Ba4Zn3Al (space group Pmm2) by DFT (r2SCAN) => elastic stiffness constant C11 56.4 GPa, elastic stiffness constant C12 7.8 GPa, elastic stiffness constant C13 10.5 GPa, elastic stiffness constant C22 42.6 GPa, elastic stiffness constant C23 18.7 GPa, elastic stiffness constant C33 37.4 GPa